Calculated properties

Formula & Symmetry & Case & Theory & Remark & Peak relaxation-time-normalized power factor at room temperature [×10¹⁰ W/(m K² s)] & Peak relaxation-time-normalized power factor at 600 K [×10¹⁰ W/(m K² s)] & Peak relaxation-time-normalized power factor at 900 K [×10¹⁰ W/(m K² s)] \\
\hline
Y2Ti4O11 & C2/c & electrons & r²SCAN+SOC & The electrons are so heavy that they may hop rather than move in bands, which the calculation assumes & 7.1 & 7.5 & 7.6 \\